First-principles data

LiSc7Zn8 (Pm-3m, No. 221) by r2SCAN → shear modulus G 47 GPa, E-modulus 116 GPa
Fe6GaAl (Cmmm) by r2SCAN → bulk modulus K 172 GPa
gold(II) sulfate (Pbca, No. 61) by HSE06+D3 → calculated smallest valence-to-conduction band separation at the same k-point 3.26 eV, calculated band-gap energy (incl. SOC) 3.25 eV, ρ_calc 5.55 g/cm^3, E_compound − E_competing phases -84 meV atom⁻¹
Cu4GaTi3Ru4O24 (Immm, No. 71) by r2SCAN → maximum on-site magnetic moment 0.68 Bohr magnetons, net magnetization 0.00 T, absolute value of the spin polarization at E_F 0.00 %, energy gain of the FM state over the most stable alternative spin configuration -10 meV per magnetic atom